Formula, System, Theory, Result
gas-phase oxidative addition IrCp + H2O → IrHCp(OH), -, ωB97X-D3(BJ), Hirshfeld atomic charge on iridium in reactant 1 0.05 e; second reactant's reacting O–H bond length 0.96 angstrom; BO_Mayer(O–H) of the reacting bond in reactant 2 1.00; Hirshfeld (stockholder) charge of oxygen in the second reactant -0.33 e
gas-phase oxygen transfer Ir(Me-amd)(CO) + N2O → IrO(Me-amd)(CO) + N2, "Me-amd: N,N'-dimethylacetamidinate", ωB97X-D3(BJ), Hirshfeld atomic charge on iridium in reactant 1 0.06 e; second reactant's reacting N–O bond length 1.18 angstrom; BO_Mayer(N–O) of the reacting bond in reactant 2 1.74; Hirshfeld stockholder charge on the N atom where the second reactant reacts 0.22 e